Computed values

With LAK on r2SCAN geometries, we obtain for an O atom (bonded to 2 In and 1 Zn; 3.52 Å from the defect) at an O vacancy holding one H (charge -1; as H on metal; the missing O was bonded to 1 In, 1 Ga and 1 Zn; nearest metals In at 1.7 Å, Zn at 1.8 Å, Ga at 2.3 Å, In at 3.7 Å and In at 4.2 Å) in low-density a-InGaZnO4 model with ρ = 4.75 g·cm⁻³ (remark: such values missed their lab check; a learned potential made the glass; metals trap two of the electrons, and in HSE06 such forms are almost never as stable as charge +1) a C_Q (e²qQ/h) of ¹⁷O of 4.57 MHz.